Task: estimate the r²SCAN result for tetragonal Rh4AuPb3 in P4/mmm.
Answer: density of electronic states g(E) within roughly 0.2 eV on either side of the Fermi level 0.392 states/eV per atom

Task: estimate the PBEsol result for hexagonal Hf3Ti3CoSeS in P-6 (under biaxial strain of -0.8% in the (0001) plane).
Answer: density of electronic states g(E) within roughly 0.2 eV on either side of the Fermi level 0.636 states/eV per atom, total energy per atom referenced to zero strain 1.461 meV per atom and mean in-plane stress σ_∥ (positive = tensile) -2.002 GPa

Task: estimate the r²SCAN result for monoclinic IrCu3 in C2/m (lattice parameters set to IrNi3 values).
Answer: density of electronic states g(E) within roughly 0.2 eV on either side of the Fermi level 0.607 states/eV per atom and Fermi-surface average of v_F 4.289 10⁵ m/s

Q: What does PBEsol give for tetragonal IrPtAg2Al4 in P4mm (+3% [100] uniaxial strain)?
A: The density of electronic states g(E) within roughly 0.2 eV on either side of the Fermi level is 0.310 states/eV per atom, the total energy per atom referenced to zero strain is 2.871 meV per atom and the uniaxial stress (tension positive) is 1.410 GPa.